TiSi2 (titanium disilicide) in Fddd, Pd_{Ti} center, axes labelled so that c > b > a by RPBE + defect scattering theory (remark: not checked against measurements) => orientationally averaged specific residual resistivity (dilute limit) 38.8 μΩ cm per at.%